DFT results

* Ir2PtNiSi4 (space group Pm), -1% biaxial strain in the (100) plane: r²SCAN longest distance from Ir to its first shell of neighbours 2.916 Å, strain normal to the (100) plane 0.682 %
* monoclinic TiPtIr₂Si₄ (space group Pm), uniaxial [001] strain of -1.5%: GGA-PBEsol longest distance from Ir to its first shell of neighbours 3.007 Å, mean transverse strain 0.586 %
* monoclinic Ir₂Al₉ (space group P2₁/c), uniaxial [001] strain of -1.2%: GGA-PBE longest distance from Ir to its first shell of neighbours 2.604 Å, mean transverse strain 0.233 %
* orthorhombic IrMoO₅ (space group Amm2): r²SCAN longest distance from Ir to its first shell of neighbours 2.056 Å